Calculated properties

G0W0@r²SCAN predicts that Ga3Se4 in P-43m has a G0W0 band narrowing at the Fermi level (r2SCAN starting point) of -5 %, a width of the occupied bands in r²SCAN-based single-shot GW of 1.49 eV and a quasiparticle renormalization factor Z at EF from G₀W₀ on top of r²SCAN of 0.674.

G0W0@r²SCAN gives Hg5O2F5 in C2/m a G0W0 band narrowing at the Fermi level (r2SCAN starting point) of -12 %, a width of the occupied bands in r²SCAN-based single-shot GW of 9.14 eV and a quasiparticle renormalization factor Z at EF from G₀W₀ on top of r²SCAN of 0.647.